First-principles data

compound, space group, system, functional, remark, result
Mg4TeO3, P63mc, -, PET-MAD-S 1.6 (machine-learned potential), -, elastic modulus C11 51.36 GPa; elastic modulus C12 95.58 GPa; elastic modulus C13 51.37 GPa; elastic modulus C33 181.8 GPa; elastic modulus C44 27.86 GPa; highest Γ-point phonon frequency of the simulation cell 531.3 cm⁻¹
Ca4S3Se, P4/mmm, -, GGA-PBEsol, -, volume per atom 23.1 A^3/atom
Ca3ZnO, "Pm-3m, #221", -, r2SCAN-L, -, volume per atom 22.0 A^3/atom
3R-YCuO2, -, under +1.5% shear between [11-20] and [1-100], HSEsol, -, calculated minimum direct band gap 3.998 eV
Sc2SnN, "R-3m, #166", -, SevenNet-0 (machine-learned potential), without LO-TO splitting, highest Γ-point phonon frequency 378 cm⁻¹
In2GaAlSb4, "R3m, #160", -, GGA-PBEsol, -, elastic modulus C44 21.59 GPa; ν_VRH 0.284; Vickers hardness predicted by an empirical model 3.564 GPa; v_L (polycrystal) 3.832 km/s; transverse wave speed c_T in a polycrystalline solid 2.105 km/s; Debye temperature Θ_D from the average sound velocity 220.8 K
Mg3ZnO4, "Pm, #6", -, r2SCAN meta-GGA, -, "lattice constant a 5.103 Å; length of lattice vector b 3.270 Å; lattice parameter c 5.650 Å; theoretical density 3.563 g/cm^3; average distance from each atom to its closest neighbor 1.966 Å; ∠(a, c) of the conventional cell 90.00 deg"
ScTaMo4, F-43m, -, r2SCAN meta-GGA, -, "electronic DOS in a window of about ±0.2 eV centered on the Fermi energy 0.460 states/eV per atom; free-carrier plasma energy averaged over all directions 4.888 eV; product of resistivity and electron mean free path, averaged over directions 13.30 10⁻¹⁶ Ω m²"